Simulation summary

Q: What does VASP (PBEsol) give for aluminum-doped 4H-SiC with a doping concentration of 10^20 cm⁻³, annealed at 1200 °C after growth at 2200 °C, an anion share of 1 and a hydrogen pressure of 10^−1 bar (remark: hydrogen from H2 or its compound with the anion, whichever gives it the lower chemical potential)?
A: The decimal logarithm of the hole number density per cubic centimetre is 19.40, the acceptor level measured from the valence-band edge is 0.160 eV and the supersaturation Δμ is -0.695 eV.

Q: What does VASP (PBEsol) give for 10^20.7 cm⁻³ Nb-doped MoSe₂ from growth at 1100 °C and anion share 0.8?
A: The decimal logarithm of the hole number density per cubic centimetre is 20.70, the acceptor level measured from the valence-band edge is 0.0840 eV, the log10 of the solid solubility limit in atoms/cm³ is 21.15 and the supersaturation Δμ is -0.327 eV.

Q: What does VASP (PBEsol with hybrid band edges) give for ZnSe with 42% ZnS, doped with 10^20.47 cm⁻³ N, grown at 1000 °C with anion share 0.22 and 10^0 bar of hydrogen, annealed at 450 °C (remark: hydrogen from H2 or its compound with the anion, whichever gives it the lower chemical potential; an upper limit)?
A: The decimal logarithm of the hole number density per cubic centimetre is 0.0000.

Task: estimate the VASP (PBEsol with hybrid band edges) result for as-grown Si:Ga (Ga concentration 10^20.11 cm⁻³, growth at 600 °C).
Answer: decimal logarithm of the hole number density per cubic centimetre 20.09 and log10 of the number of compensating elementary charges per cm³ 18.29

Task: estimate the DFT code (r2SCAN) result for lithium-doped ZnTe containing 3 mol% MgTe, with a dopant concentration of 10^18.3 cm⁻³, after growth in 10^0 bar of hydrogen at 800 °C and anion share 0.55 followed by annealing at 450 °C.
Answer: decimal logarithm of the hole number density per cubic centimetre 18.24 and supersaturation Δμ -0.614 eV

Q: What does our DFT code (r2SCAN) give for Ge, doped with 10^20.2 cm⁻³ Ga, grown at 600 °C?
A: The decimal logarithm of the hole number density per cubic centimetre is 20.20 and the supersaturation Δμ is -0.393 eV.

Task: estimate the VASP (PBEsol with hybrid band edges) result for 10^17 cm⁻³ K-doped SnO from growth at 300 °C and anion share 1.
Answer: decimal logarithm of the hole number density per cubic centimetre 17.00

Task: estimate the HSE (33% exact exchange) defect energies in mass action result for 10^18.3 cm⁻³ Na-doped SnS from growth at 350 °C and anion share 1.
Answer: decimal logarithm of the hole number density per cubic centimetre 18.53 and supersaturation Δμ -0.211 eV

Task: estimate the HSE (33% exact exchange) defect energies in mass action result for ZnTe doped with phosphorus (10^17.5 cm⁻³) and sulfur (10^17.5 cm⁻³) at a growth temperature of 700 °C and an anion share of 0.5.
Answer: decimal logarithm of the hole number density per cubic centimetre 17.42 and supersaturation Δμ -0.393 eV

Q: What does our DFT code (r2SCAN) give for 10^19.5 cm⁻³ Nb-doped WS₂ from growth at 1100 °C and anion share 0.85?
A: The decimal logarithm of the hole number density per cubic centimetre is 18.99 and the supersaturation Δμ is -0.921 eV.

Task: estimate the VASP (PBEsol with hybrid band edges) result for GaAs grown in a hydrogen ambient (10^−1.5 bar, 1000 °C, anion share 0) with Be at a doping level of 10^19.2 cm⁻³ and given a post-growth anneal at 375 °C.
Answer: decimal logarithm of the hole number density per cubic centimetre 19.20, log10 of the number of compensating elementary charges per cm³ 15.94, log10 of the solid solubility limit in atoms/cm³ 19.70 and supersaturation Δμ -0.257 eV

Q: What does VASP (PBEsol with hybrid band edges) give for CuBr, doped with 10^20.5 cm⁻³ Li, grown at 100 °C with anion share 1?
A: The decimal logarithm of the hole number density per cubic centimetre is 15.28, the acceptor level measured from the valence-band edge is 0.238 eV, the log10 of the number of compensating elementary charges per cm³ is 18.45 and the supersaturation Δμ is -0.101 eV.

Q: What does HSE06 defect energies with mass action give for 10^20.55 cm⁻³ Nb-doped WSe₂ from growth at 900 °C and anion share 0.5?
A: The decimal logarithm of the hole number density per cubic centimetre is 20.55, the log10 of the solid solubility limit in atoms/cm³ is 20.89 and the supersaturation Δμ is -0.198 eV.

Task: estimate the VASP (PBEsol with hybrid band edges) result for ZnTe grown in a hydrogen ambient (10^0 bar, 930 °C, anion share 0.6) with P at a doping level of 10^17.25 cm⁻³ and given a post-growth anneal at 400 °C.
Answer: decimal logarithm of the hole number density per cubic centimetre 17.43, acceptor level measured from the valence-band edge 0.0447 eV, log10 of the number of compensating elementary charges per cm³ 13.73 and supersaturation Δμ -0.713 eV

Task: estimate the HSE (33% exact exchange) defect energies in mass action result for 10^16.5 cm⁻³ Zn-doped CuI from growth at 350 °C and anion share 0.75.
Answer: decimal logarithm of the hole number density per cubic centimetre 20.12

Q: What does VASP (PBEsol with hybrid band edges) give for 10^19.6 cm⁻³ Mg-doped InP from growth at 600 °C and anion share 0.7?
A: The decimal logarithm of the hole number density per cubic centimetre is 16.64, the log10 of the solid solubility limit in atoms/cm³ is 17.33 and the supersaturation Δμ is 0.297 eV.